{"compound": "Cu2BeBr4", "space_group": "I-42m", "method": "r²SCAN", "net magnetic moment μ [μ_B/atom]": 0.00}
{"compound": "AgMnF3", "space_group": "Fddd", "method": "r²SCAN+U", "calculated minimum direct band gap [eV]": 1.70}
{"compound": "KTlRuF6", "space_group": "I-4m2", "method": "r²SCAN", "atomic volume [Å³/atom]": 16.7}
{"compound": "monoclinic CoSi2O5", "space_group": "P21, monoclinic", "method": "r²SCAN+U", "density [g/cm3]": 3.00, "decomposition energy ΔE_d (compound minus competing phases) [meV atom⁻¹]": 17}
{"compound": "rhombohedral HfNbGaC (hafnium niobium gallium carbide)", "space_group": "R-3m, rhombohedral", "method": "r²SCAN", "atomic volume [Å³/atom]": 15.2}
{"compound": "LiSnF3", "space_group": "P63mc", "method": "r²SCAN with spin-orbit coupling", "valence-band-edge spin splitting calculated with r²SCAN [meV]": 4, "r2SCAN spin splitting at the conduction band minimum [meV]": 2, "valley splitting Δ_v of the valence band edge at the r²SCAN level [meV]": 4}
{"compound": "CuSi4P3", "space_group": "Cm", "method": "r²SCAN", "atomic volume [Å³/atom]": 18.4}
{"compound": "Sc2MnOs", "space_group": "Fm-3m", "method": "r²SCAN", "formation enthalpy [eV atom⁻¹]": -0.33}